SiH3N(CH3)2 adsorbed on Ru/Si-terminated CsCl-type RuSi(110) precovered with 14.4 Si per nm², 0.97 nm² cell | rev-vdW-DF2 (remark: this method missed its lab check on clean surfaces; it may split as it lands; it binds differently on the clean surface) | E_ads − E_ads(clean surface), positive if weaker 1.43 eV
SiF_ad on the Si termination of tetragonal WSi2(112) already bearing Cl adatoms at an areal density of 4.8 nm⁻², 1.24 nm² cell | RPBE//rev-vdW-DF2 (remark: the same calculation in rev-vdW-DF2 missed its lab check on clean surfaces; the surface itself rearranges) | E_ads − E_ads(clean surface), positive if weaker 0.03 eV
SiHCl3 adsorbed on Si-terminated Mo3Si(110) precovered with 14.8 F per nm², 1.35 nm² cell | rev-vdW-DF2 (remark: this method missed its lab check on clean surfaces; the surface itself rearranges; the layer rearranges into a lower form than its reference; may include a further rebuilding of the surface; it binds differently on the clean surface) | E_ads − E_ads(clean surface), positive if weaker 0.18 eV
Ir(C2H4)2Cp adsorbed on Ir(111) precovered with 3.7 NH per nm², 1.61 nm² cell | optB88-vdW//rev-vdW-DF2 (remark: the same calculation in rev-vdW-DF2 missed its lab check on clean surfaces; the layer has a lower arrangement that the search missed; the search may have missed a lower arrangement of the layer; it binds differently on the clean surface) | E_ads − E_ads(clean surface), positive if weaker 0.02 eV
CH2CH2OH coadsorbed with acac on Rh(111) (acac preadsorbed at 1.9 nm⁻²), 1.57 nm² cell, acac: acetylacetonate | optB88-vdW//rev-vdW-DF2 (remark: the same calculation in rev-vdW-DF2 missed its lab check on clean surfaces; the clean surface's cell may differ in width) | E_ads − E_ads(clean surface), positive if weaker -0.28 eV
AlCl3 adsorbed on Al-terminated θ-CuAl2(001) precovered with 2.2 Me-amd per nm², 1.83 nm² cell, Me-amd: N,N'-dimethylacetamidinate | r²SCAN+rVV10//rev-vdW-DF2 (remark: the same calculation in rev-vdW-DF2 missed its lab check on clean surfaces; the layer has a lower arrangement that the search missed; the clean surface's cell may differ in width) | E_ads − E_ads(clean surface), positive if weaker -0.48 eV
TaI5 adsorbed on Al-terminated Al3Ta(110) precovered with 17.2 H per nm², 1.4 nm² cell | rev-vdW-DF2 (remark: this method missed its lab check on clean surfaces; the surface itself rearranges; it may split as it lands; an adsorbed state may be short-lived; the search may have missed a lower arrangement of the layer; may include a further rebuilding of the surface; it binds differently on the clean surface) | E_ads − E_ads(clean surface), positive if weaker 0.79 eV
Ru(cymene)(chd) adsorbed on Ru(0001) precovered with 7.5 O per nm², 1.59 nm² cell, chd: 1,3-cyclohexadiene, cymene: p-cymene | optB88-vdW//rev-vdW-DF2 (remark: the same calculation in rev-vdW-DF2 missed its lab check on clean surfaces; includes a transfer of charge that depends on the cell, and is probably overstated; it binds differently on the clean surface) | E_ads − E_ads(clean surface), positive if weaker 0.20 eV
NiCl2 on Ni/Si-terminated NiSi(111) in the presence of preadsorbed chlorine (6.9 × 10¹⁴ atoms/cm²), 1.16 nm² cell | RPBE//rev-vdW-DF2 (remark: the same calculation in rev-vdW-DF2 missed its lab check on clean surfaces; the layer rearranges into a higher form than its reference, and a lower one may exist; it may split as it lands) | E_ads − E_ads(clean surface), positive if weaker 2.16 eV
Ti(N(CH3)2)2Cl2 adsorbed on Al-terminated γ-TiAl(110) precovered with 7.3 CH3 per nm², 1.37 nm² cell | optB88-vdW//rev-vdW-DF2 (remark: the same calculation in rev-vdW-DF2 missed its lab check on clean surfaces; the surface itself rearranges; the layer rearranges into a lower form than its reference; an adsorbed state may be short-lived; it binds differently on the clean surface) | E_ads − E_ads(clean surface), positive if weaker 1.75 eV
SiH3SiHSiH3 adsorbed on Si-terminated TaSi2(10-12) precovered with 15.7 F per nm², 1.53 nm² cell | optB88-vdW//rev-vdW-DF2 (remark: the same calculation in rev-vdW-DF2 missed its lab check on clean surfaces; the surface itself rearranges; the layer rearranges into a lower form than its reference; an adsorbate has partly split; an adsorbed state may be short-lived; the search may have missed a lower arrangement of the layer; may include a further rebuilding of the surface) | E_ads − E_ads(clean surface), positive if weaker 0.92 eV
CO coadsorbed with acac on Mo(110) (acac preadsorbed at 2.3 nm⁻²), 1.75 nm² cell, acac: acetylacetonate | RPBE//rev-vdW-DF2 (remark: the same calculation in rev-vdW-DF2 missed its lab check on clean surfaces; the layer has a lower arrangement that the search missed; the clean surface's cell may differ in width) | E_ads − E_ads(clean surface), positive if weaker 0.05 eV